Calculated properties

crystal & space group & case & method & remark & result \\
\hline
Bi₂HfCa & C2/m & - & DFT-HSE06 & - & N(E) within ~0.4 eV of E_F 0.178 states/eV per atom \\
Pt₂NiAl & P4/mmm & - & DFT-PBEsol & - & N(E) within ~0.4 eV of E_F 0.764 states/eV per atom; spin polarization near the Fermi level -11.40 %; highest Γ-point phonon frequency of the simulation cell 305.0 cm⁻¹; maximum local spin moment 0.299 μ_B \\
Co₄Ca₂B₄ON & Cmmm & - & DFT-HSE06 & - & N(E) within ~0.4 eV of E_F 0.253 states/eV per atom \\
La6As2PSb3 & C2/m & - & PBEsol+SOC & - & N(E) within ~0.4 eV of E_F 0.224 states/eV per atom \\
GaCo₂Ta & I4/mmm & - & DFT (LDA) & - & N(E) within ~0.4 eV of E_F 0.765 states/eV per atom; spin polarization near the Fermi level -8.53 %; maximum local spin moment 0.761 μ_B \\
NiZrGe & Pnma & - & SCAN & - & N(E) within ~0.4 eV of E_F 0.435 states/eV per atom \\
PtRhTi₂ & P4/mmm & - & DFT-r2SCAN & - & N(E) within ~0.4 eV of E_F 1.024 states/eV per atom; highest Γ-point phonon frequency of the simulation cell 286.5 cm⁻¹ \\
Ni₂RhSc & P4/mmm & - & optB86b-vdW & - & N(E) within ~0.4 eV of E_F 1.097 states/eV per atom; spin polarization near the Fermi level -15.71 %; maximum local spin moment 0.319 μ_B \\
Al₃Cu₂Co & C2/m & - & DFT (LDA) & - & N(E) within ~0.4 eV of E_F 0.376 states/eV per atom \\
Hf5ZrO6 & P-6 & +4.5% shear strain between [1-100] and [0001] & r²SCAN+SOC & - & N(E) within ~0.4 eV of E_F 0.045 states/eV per atom; energy difference ΔE with respect to the unstrained lattice 11.39 meV per atom; τ 6.472 GPa \\
InNi₂Au & F222 & - & DFT-PBEsol & - & N(E) within ~0.4 eV of E_F 0.851 states/eV per atom; highest Γ-point phonon frequency of the simulation cell 216.2 cm⁻¹ \\
Al₄NbZr & F4̄3m & - & SCAN+rVV10 & - & N(E) within ~0.4 eV of E_F 0.399 states/eV per atom \\
PbCdGeO₄ & Pmc2₁ & -0.8% (100) biaxial strain & AM05 & - & N(E) within ~0.4 eV of E_F 0.125 states/eV per atom \\
Co₆Rh₃Pd & Amm2 & - & DFT-PBEsol & - & N(E) within ~0.4 eV of E_F 1.327 states/eV per atom; spin polarization near the Fermi level -25.86 %; modulus of rigidity (Hill average) 117.7 GPa; E_VRH 303.6 GPa; highest Γ-point phonon frequency of the simulation cell 265.9 cm⁻¹; maximum local spin moment 1.768 μ_B \\
Al₉Y₂Ca & R3̄m & - & DFT-r2SCAN & - & N(E) within ~0.4 eV of E_F 0.441 states/eV per atom \\
SiGe₂P₄ & Fd3̄m & - & optB86b-vdW & - & N(E) within ~0.4 eV of E_F 0.482 states/eV per atom \\
ZnRhHf₄ & P4/mmm & - & DFT (LDA) & - & N(E) within ~0.4 eV of E_F 0.666 states/eV per atom \\
Sn₄Se₃S₃ & P2/m & - & r²SCAN+rVV10 & - & N(E) within ~0.4 eV of E_F 0.361 states/eV per atom; highest Γ-point phonon frequency of the simulation cell 267.4 cm⁻¹; mixing enthalpy with respect to R3̄m Sn₂Se₃ and R3̄m Sn₂S₃ 7.635 meV per atom \\
Ga₂MnTi & P4/mmm & - & DFT-HSE06 & doubtful: the cells may be in different spin or electronic states, so their differences needn't come from the stated change & N(E) within ~0.4 eV of E_F 0.359 states/eV per atom; spin polarization near the Fermi level -6.33 %; highest Γ-point phonon frequency of the simulation cell 304.8 cm⁻¹ \\
Pd₄Ru₂Sc₃Zr₃ & I4/mmm & - & DFT-HSE06 & - & N(E) within ~0.4 eV of E_F 0.490 states/eV per atom \\
Ir₃RuO₈ & R3̄ & - & DFT (LDA) & - & N(E) within ~0.4 eV of E_F 0.594 states/eV per atom \\
Zr2FePd & P4/mmm & - & r²SCAN+SOC & - & N(E) within ~0.4 eV of E_F 0.795 states/eV per atom; maximum local spin moment 1.949 μ_B; largest magnitude of the atomic orbital moment μ_L 0.034 μ_B \\
Au₃Rh₂IrFe₆ & C2/m & - & vdW-DF-cx & - & N(E) within ~0.4 eV of E_F 0.819 states/eV per atom; spin polarization near the Fermi level -38.02 %; maximum local spin moment 2.936 μ_B \\
MgTi2O4 & Fd-3m & +3% biaxial strain in the (110) plane, other dimensions held & DFT-r2SCAN & - & N(E) within ~0.4 eV of E_F 0.659 states/eV per atom; energy difference ΔE with respect to the unstrained lattice 23.85 meV per atom; mean in-plane stress (negative in compression) 11.08 GPa \\
La₂SbTe & C2/m & - & DFT (LDA) & - & N(E) within ~0.4 eV of E_F 0.524 states/eV per atom \\
Sn₁₁C & P3m1 & - & DFT-HSE06 & - & N(E) within ~0.4 eV of E_F 0.151 states/eV per atom \\
FeMnCa₄N₄ & Cm & - & DFT-PBEsol & not the ground state & N(E) within ~0.4 eV of E_F 0.461 states/eV per atom; spin polarization near the Fermi level 19.72 %; modulus of rigidity (Hill average) 48.11 GPa; E_VRH 121.2 GPa; highest Γ-point phonon frequency of the simulation cell 714.3 cm⁻¹; maximum local spin moment 1.576 μ_B \\
Ga₂Se₂Te & C2/m & - & WC & - & N(E) within ~0.4 eV of E_F 0.477 states/eV per atom \\
Hf2TiRu3Fe3Sn3 & Imm2 & on the lattice of Hf2TiRu3Fe3Ge3 & optB86b-vdW & - & N(E) within ~0.4 eV of E_F 0.282 states/eV per atom \\
Ag8CuNi & Cmmm & - & DFT-PBEsol & - & N(E) within ~0.4 eV of E_F 0.374 states/eV per atom; modulus of rigidity (Hill average) 40.31 GPa; E_VRH 109.6 GPa; highest Γ-point phonon frequency of the simulation cell 210.9 cm⁻¹; mixing enthalpy with respect to I4/mmm Ag₄Cu and I4/mmm Ag₄Ni -4.396 meV per atom; Poisson's ratio (Voigt–Reuss–Hill average) 0.359 \\
Ni₃Ti & Fmmm & - & r²SCAN+rVV10 & - & N(E) within ~0.4 eV of E_F 0.882 states/eV per atom \\
ZrAuZn & Amm2 & - & DFT-PBEsol & - & N(E) within ~0.4 eV of E_F 0.559 states/eV per atom; highest Γ-point phonon frequency of the simulation cell 229.7 cm⁻¹ \\